DFT results

Crystal & Space group & Theory & Remark & Energy of formation [eV per atom] & measured \\
\hline
CrFe2Ni9 & P4/mmm & optB88-vdW & doubtful: it includes the strain energy of another functional's geometry & -0.1 & - \\
ZrTa2Ti3Sn3 & Amm2 & hybrid DFT (HSE06) & - & -0.2 & - \\
monoclinic LuZnF5 & C2/c & SOGGA & doubtful: it includes the strain energy of another functional's geometry & -3.2 & - \\
orthorhombic Si2C3 & Imma & optB88-vdW & doubtful: it includes the strain energy of another functional's geometry & 0.5 & - \\
HfTi2SiO8 & Pmmn & GAM & doubtful: it includes the strain energy of another functional's geometry & -2.5 & - \\
orthorhombic Ni3Au3Ga2 & Pmmm & DFT (LDA) & doubtful: it includes the strain energy of another functional's geometry & -0.2 & - \\
tetragonal Ce2MnIr4As3 & P-4m2 & DFT (r2SCAN) & not the ground state; doubtful: the cell isn't fully relaxed & -0.8 & - \\
orthorhombic Zr3NbMn4 & Pmmm & DFT-PBEsol & - & -0.1 & - \\
tetragonal Tl3SeO4F & I4/mcm & DFT-PBEsol & - & -1.0 & - \\
Ti5Ag3Ga2 & P3m1 & DFT (r2SCAN) & - & 0.0 & - \\
monoclinic La2Mo2C3 & C2/m & PET-OMat-S (machine-learned potential) & - & -0.3 & - \\
hexagonal TaAs & P63/mmc & PET-OMAD-S (machine-learned potential) & - & 0.1 & - \\
cubic InV4NiSe8 & F-43m & vdW-DF2 & doubtful & -0.6 & - \\
orthorhombic Cu4Zn3 & Immm & DFT (r2SCAN) & - & -0.1 & - \\
monoclinic NbMo2Pt2Ga6 & Cm & r2SCAN+SOC & doubtful: it includes the strain energy of another functional's geometry & -0.2 & - \\
cubic VNi & Pm-3m & RPA@PBEsol & doubtful: it includes the strain energy of another functional's geometry & 0.0 & - \\
tetragonal WPtNi6 & P4/mmm & DFT (r2SCAN) & - & 0.0 & - \\
Hg2ZnTe3 & I4/mmm & MACE-MPA-0 (machine-learned potential) & - & -0.1 & - \\
ZrPd2Cu & I4/mmm & MS2 & doubtful: it includes the strain energy of another functional's geometry & -0.6 & - \\
monoclinic Pd2GeSe6 & C2/m & rev-vdW-DF2 & - & -0.3 & - \\
orthorhombic AuS2Br & C2221 & PET-OMat-S+D3(BJ) (machine-learned potential) & - & -0.2 & - \\
CsLiAgF6 & P-31c & DFT (LDA) & doubtful: it includes the strain energy of another functional's geometry & -2.0 & - \\
trigonal BaIrAlO6 & P-31m & LAK & doubtful: it includes the strain energy of another functional's geometry & -1.8 & - \\
tetragonal TiCrIr6 & P4/mmm & DFT (r2SCAN) & doubtful & -0.5 & - \\
orthorhombic Pb3HgSe2Te2 & Amm2 & DFT (LDA) & doubtful: it includes the strain energy of another functional's geometry & -0.3 & - \\
cubic Pb7SnS8 & Fm-3m & MACE-MPA-0 (machine-learned potential) & - & -0.5 & - \\
La2Pd2Tl & P4/mbm & AM05 & doubtful: it includes the strain energy of another functional's geometry & -0.7 & - \\
trigonal Mo2TaV3C4 & P-3m1 & DFT-PBEsol & - & -0.3 & - \\
monoclinic Hf2Nb2B3 & C2/m & DFT (r2SCAN) & - & -0.5 & - \\
MnB2 & R-3m & PET-OMat-S (machine-learned potential) & - & -0.3 & MnB2 (P6/mmm): formation enthalpy -94.2 kJ/mol (298 K) \\
trigonal Cu4Pd3Sn3 & P3m1 & DFT (r2SCAN) & - & 0.0 & - \\
orthorhombic Zr2NbNi4Si4 & Imm2 & DFT-PBEsol & - & -0.9 & - \\